First-principles data

Br$_8$Cd$_3$Mn (R-3m) by r2SCAN+U+rVV10 → nearest-neighbour Mn–Br distance 2.71 Å, nearest-neighbour Cd–Br distance 2.77 Å